Computed values

Formula & Symmetry & System & Theory & Remark & Result \\
\hline
PtCo2Si6 & Immm & (001) surface, 5.8 Å film & r2SCAN & doubtful & DOS near E$_{F}$ (about ±0.2 eV) 0.370 states/eV per atom \\
Ta3VSe8 & C2/m & sheet, 1 layer & LDA & - & DOS near E$_{F}$ (about ±0.2 eV) 0.454 states/eV per atom; spin polarization around the Fermi energy -7.35 %; maximum spin magnetic moment on a single atom 0.587 Bohr magnetons \\